## Y3IrNi2Al3 [No. 189]
PET-OMat-S (machine-learned potential) results
remark: without LO-TO splitting
highest zone-center phonon frequency: 300 cm⁻¹